Calculated properties

mBEEF gives TiTe₄ (P4/mcc) a density of states within about 0.2 eV of the Fermi level of 0.246 states/eV per atom.
r2SCAN gives Ca3NbVO8 (Cm) (remark: doubtful) an electron effective mass of 4.21 m_e.
M11-L predicts that a neutral V(O) center (next to 1 Te) in SrTeO₄ (strontium tellurate) (C2/c) (24-atom cell) has a computed widest gap near the Fermi level of 2.923 eV and a computed gap between filled and empty levels of 2.923 eV.
HISS predicts that Pd₄Ni₄Pt (I4/mmm) has a computed band gap of 0.0 eV.
PBEsol gives a (010) slab of scrutinyite (plumbic oxide) (8.9 Å film) a computed smallest direct gap of 0.413 eV.
PBEsol gives the (100) CsK₂OsO₄ surface (I-4m2) (16.0 Å film) a density of states within about 0.2 eV of the Fermi level of 0.652 states/eV per atom, a spin polarisation near the Fermi level of 98.12 % and a largest spin moment on one atom of 0.509 μB.
HSE06 gives Ba2MgP2 (Ibam) a computed widest gap near the Fermi level of 1.289 eV and a computed gap between filled and empty levels of 1.289 eV.
BEEF-vdW predicts that Ta₂MnCuPt₁₂ (I4/mmm) has a density of states within about 0.4 eV of the Fermi level of 0.626 states/eV per atom, a spin polarisation near the Fermi level of 8.14 % and a largest spin moment on one atom of 3.982 μB.
PBEsol predicts that BaNi₂Sn₂O₇ (I4/mmm) (remark: not the ground state; doubtful: the moment doesn't fit the electron count, so bands are partly filled on this k-mesh) has a density of states within about 0.4 eV of the Fermi level of 0.169 states/eV per atom, a spin polarisation near the Fermi level of -10.64 % and a largest spin moment on one atom of 1.508 μB.
r2SCAN predicts that a neutral Sn vacancy (4-fold site) in La2Rh4CuSn3 (P-4m2) (30-atom cell) has a density of states within about 0.4 eV of the Fermi level of 0.533 states/eV per atom.
HSE06 predicts that a neutral V(Au) center in Hf₅Fe₂Au (I4/mcm) (32-atom cell) has a density of states within about 0.4 eV of the Fermi level of 0.634 states/eV per atom.
HSE06 predicts that the (0001) ScTi₃In₃ surface (P6₃/m) (11.7 Å film) (remark: doubtful: it includes the strain energy of another functional's geometry) has a surface energy of 1.2 J/m2.